First-principles data

According to r2SCAN meta-GGA, NiPt3Te4 (Fmmm) has a maximum first-shell bond length around nickel of 2.507 Å.
According to DFT (PBEsol), SnZn₅Te₆ (P3m1) has a calculated band-gap energy of 0.32 eV.
According to DFT (PBEsol), CrCo₂ (Cm) (at 12 GPa) has a volume of 9.9 A^3/atom.
According to r2SCAN meta-GGA, MnCu₂ (Cmcm) has a ΔH_f of -0.05 eV/atom.